DFT results

[BEEF-vdW] Ru3CoNi2 (space group Cm), (010) surface, 7.8 Å film: work function Φ = 4.73 eV
[vdW-DF-cx] Ti2Ru (space group #63), (010) facet, 6.6 Å film: work function Φ = 4.48 eV
[DFT-PBEsol] Pr2O2Te (space group #139), (100) facet, 5.9 Å film: work function Φ = 3.16 eV
[DFT-PBEsol] Mg3PtAu2 (space group #123), (101) facet, 9.1 Å film: work function Φ = 3.90 eV
[DFT-HSE06] Nb2RhAl3 (space group #194), (10-10) facet, 13.5 Å film: work function Φ = 3.89 eV
[DFT-HSE06] HfPd2In, (110) surface slab, about 10 Å thick, with Sn for the outermost In: work function Φ = 4.27 eV
[DFT-r2SCAN] AgTeF6 (space group Fm-3m), (001) surface, 8.6 Å film: work function Φ = 6.56 eV
[r2SCAN+SOC] Sn3Te (space group #123), (110) facet, 12.3 Å film: work function Φ = 4.05 eV
[DFT-r2SCAN] Y6Al2O (space group Fm-3m), (111) surface, 5.5 Å film: work function Φ = 3.69 eV
[DFT (LDA)] FeNiCu2 (space group #99), (110) facet, 7.1 Å film: work function Φ = 4.91 eV
[DFT-r2SCAN] NiS2, substitutional iridium impurity at the nickel site in a sheet, 1 in 8: work function Φ = 5.38 eV
[DFT-r2SCAN] SrAuZnSi2 (space group #119), (100) facet, 4.3 Å film: work function Φ = 3.53 eV
[DFT-PBEsol] RbCuCl3 (space group I4/mcm), (100) surface, 14.1 Å film: work function Φ = 6.29 eV
[DFT-r2SCAN] Ba2AgCu (space group #160), (11-20) facet, 9.2 Å film: work function Φ = 2.51 eV
[DFT-r2SCAN] Hf4RuZn3 (space group #123), (110) facet, 11.5 Å film: work function Φ = 4.36 eV
[DFT-HSE06] Zr4NbPd3, (110) film, about 7 Å thick, with Ni for the outermost Pd: work function Φ = 3.85 eV
[DFT-HSE06] Mg4IrCu2 (space group R-3m), (0001) surface, 21.1 Å film: work function Φ = 3.40 eV
[DFT-PBEsol] Ba2MgAu, (110) surface slab, about 8 Å thick (on the ordered crystal's own axes): work function Φ = 2.50 eV
[DFT (LDA)] HfVS2Se2, 2D sheet: work function Φ = 5.72 eV
[DFT-r2SCAN] Rb2HgGeSe4 (space group #121), (001) facet, 17.3 Å film: work function Φ = 5.35 eV
[DFT-PBEsol] TiW2CrN2 (space group #99), (110) facet, 4.2 Å film: work function Φ = 4.10 eV
[HISS] IrRhZn4Si2, (11-20) film, about 8 Å thick: work function Φ = 5.00 eV
[HSEsol] Mo8Cr (space group #139), (110) facet, 13.1 Å film: work function Φ = 4.82 eV
[DFT-PBEsol] Ti3RhZn2 (space group #99), (110) facet, 8.8 Å film: work function Φ = 4.49 eV
[DFT-r2SCAN] Ta4Nb5 (space group I4/mmm), (100) surface, 9.8 Å film: work function Φ = 3.58 eV
[PBEsol+SOC] Y2Sb, (001) surface slab, about 8 Å thick, with Sc for the outermost Y: work function Φ = 3.14 eV
[DFT-r2SCAN] Ru4Pt3 (space group #139), (110) facet, 7.6 Å film: work function Φ = 5.25 eV
[DFT-HSE06] Ti6Ir5 (space group #65), (010) facet, 12.7 Å film: work function Φ = 4.37 eV
[HSEsol] MgIr8 (space group #139), (100) facet, 8.2 Å film: work function Φ = 4.73 eV
[rev-vdW-DF2] LaPt2ZnSi (space group #129), (100) facet, 6.3 Å film: work function Φ = 3.93 eV
[DFT-r2SCAN] Ni3GeSi, (11-20) film, about 8 Å thick (on the ordered crystal's own axes): work function Φ = 4.93 eV
[DFT-r2SCAN] MoSi2, (001) surface slab, about 8 Å thick: work function Φ = 4.60 eV